First-principles data

formula; space group; theory; formation energy [eV per atom]
Pd3Pt3SiSb2; P-62m; DFT (r2SCAN); -0.49